Computed values

| Compound | Symmetry | Method | Crystallographic density D_x [g/cm^3] | Formation energy with respect to competing phases [meV atom⁻¹] | E_coh per atom [eV/atom] |
|---|---|---|---|---|---|
| YRuO4 | Pc, monoclinic | r²SCAN | 5.85 | 60 | 5.87 |
| Ba6ZnHf(BO3)6 | R-3 | r²SCAN | 5.38 | 23 | 6.36 |